Crystal; Space group; Method; Remark; Result
ordered MgS₀.₂₅Te₀.₇₅; Cm, #8; DFT-r2SCAN; -; m_h* (harmonic average over directions) 0.500 m₀
FrRbAg₂Te₂; P-3m1, #164; DFT-PBEsol; -; "m_h* (harmonic average over directions) 0.104 m₀; Voigt–Reuss–Hill shear modulus 15.12 GPa; Hill Young's modulus E_H 38.23 GPa; elastic stiffness coefficient c11 67.49 GPa; elastic stiffness coefficient c12 30.96 GPa"
Cd₃MgSe₂Te₂; P3m1, #156; DFT-r2SCAN; -; m_h* (harmonic average over directions) 0.341 m₀
Al₃AsSb₂; P3m1, #156; DFT (LDA); -; m_h* (harmonic average over directions) 0.177 m₀
CuAu3I4; P-43m; DFT-r2SCAN; -; "m_h* (harmonic average over directions) 0.170 m₀; alloy formation enthalpy from the F-43m parent compounds CuI and AuI 2.950 meV per atom"
SnB₂O₃Cl₂; P31m, #157; DFT-r2SCAN; doubtful; m_h* (harmonic average over directions) 1.205 m₀
NaLiTe; F-43m, #216; DFT-r2SCAN; -; m_h* (harmonic average over directions) 0.637 m₀
Ba₃Be₃AsP₂H₃; R3, #146; SCAN+rVV10; -; "m_h* (harmonic average over directions) 1.505 m₀; alloy formation enthalpy from the P3m1 parent compounds BaBePH and BaBeAsH -0.073 meV per atom"
Mg₅ZnSe₆; Cm, #8; DFT-PBEsol; -; "m_h* (harmonic average over directions) 0.469 m₀; Voigt–Reuss–Hill shear modulus 15.97 GPa; Hill Young's modulus E_H 43.27 GPa; highest zone-center phonon frequency of the computed cell 316.7 1/cm; alloy formation enthalpy from the R3m parent compounds MgSe and ZnSe 8.743 meV per atom; ν_VRH 0.355"
Cu₂AlBSe₄; I-4, #82; mBEEF; -; m_h* (harmonic average over directions) 0.585 m₀
Pb₆S₅Te; C2/m, #12; r²SCAN-L; doubtful; m_h* (harmonic average over directions) 0.168 m₀
Al₂AsPSe₆Te₂; P1, #1; vdW-DF-cx; -; m_h* (harmonic average over directions) 0.493 m₀
Cu₂SiSeTe₂; Cmc2₁, #36; DFT (LDA); doubtful: the gap is so narrow that the bands may be inverted; m_h* (harmonic average over directions) 0.483 m₀
ordered Sc₀.₅In₀.₅N; P2/m, #10; DFT (LDA); -; "m_h* (harmonic average over directions) 0.573 m₀; Voigt–Reuss–Hill shear modulus 120.7 GPa; Hill Young's modulus E_H 304.2 GPa; ν_VRH 0.260; longitudinal sound speed in the polycrystalline material 7.411 km/s"
BiScO2S; P4mm; DFT (LDA); -; "m_h* (harmonic average over directions) 0.633 m₀; Voigt–Reuss–Hill shear modulus 26.74 GPa; Hill Young's modulus E_H 74.04 GPa; elastic stiffness coefficient c11 189.4 GPa; elastic stiffness coefficient c12 84.47 GPa"
ZnInPS; R3m, #160; DFT-PBEsol; -; "m_h* (harmonic average over directions) 0.204 m₀; Voigt–Reuss–Hill shear modulus 31.12 GPa; Hill Young's modulus E_H 81.04 GPa; elastic stiffness coefficient c11 116.0 GPa; elastic stiffness coefficient c12 46.35 GPa"
MgZn₃Ge₄As₈; P1, #1; r²SCAN+rVV10; -; m_h* (harmonic average over directions) 0.143 m₀
Pb4Se2TeS; Cm; optB86b-vdW; doubtful; m_h* (harmonic average over directions) 0.144 m₀
Ti₄Ni₄In₂BiSb; I-4, #82; DFT-r2SCAN; -; "m_h* (harmonic average over directions) 0.876 m₀; highest zone-center phonon frequency of the computed cell 261.4 1/cm; alloy formation enthalpy from the I-42d parent compounds Ti₂Ni₂InSb and Ti₂Ni₂InBi 0.839 meV per atom"
CdGaSbSe; R3m, #160; MS-PBEl; doubtful: the gap is so narrow that the bands may be inverted; m_h* (harmonic average over directions) 0.053 m₀
InBiS₃; Pnma, #62; DFT-r2SCAN; doubtful; m_h* (harmonic average over directions) 1.027 m₀
KRb3Ag4Se4; I4mm; DFT-r2SCAN; -; "m_h* (harmonic average over directions) 0.869 m₀; highest zone-center phonon frequency of the computed cell 141.5 1/cm; alloy formation enthalpy from the P4/nmm parent compounds KAgSe and RbAgSe 1.770 meV per atom"
Mg₅HgO₆; Amm2, #38; BLYP+D3(BJ); -; m_h* (harmonic average over directions) 1.633 m₀
NaAg₂TlCl₆; R3, #146; r²SCAN+SOC; doubtful; m_h* (harmonic average over directions) 2.202 m₀
TlScTe2; R3m; BLYP; -; m_h* (harmonic average over directions) 0.262 m₀
Sr₄SbPBr₂; I-4m2, #119; DFT (LDA); -; "m_h* (harmonic average over directions) 0.421 m₀; Voigt–Reuss–Hill shear modulus 21.00 GPa; Hill Young's modulus E_H 52.30 GPa; highest zone-center phonon frequency of the computed cell 254.3 1/cm; alloy formation enthalpy from the I41/amd parent compounds Sr₂SbBr and Sr₂PBr 14.28 meV per atom; ν_VRH 0.245"
B4PAs2Sb; R3m; HLE17; -; m_h* (harmonic average over directions) 0.307 m₀
Mg₃CdZn₂Se₆; P1, #1; r²SCAN+rVV10; -; "m_h* (harmonic average over directions) 0.405 m₀; alloy formation enthalpy from the Cc parent compounds Mg₂ZnSe₃ and Cd₂ZnSe₃ 0.287 meV per atom"
GaAl₂As₃; P31m, #157; TPSS; -; m_h* (harmonic average over directions) 0.240 m₀
FrNa₂I₂Br; Cm, #8; DFT-r2SCAN; doubtful; m_h* (harmonic average over directions) 1.591 m₀
Na₃BiSb₂Te₆; C2/m, #12; DFT-r2SCAN; doubtful; m_h* (harmonic average over directions) 0.517 m₀
CdIn₂SiAs₄; I-42m, #121; r²SCAN+rVV10; -; m_h* (harmonic average over directions) 0.132 m₀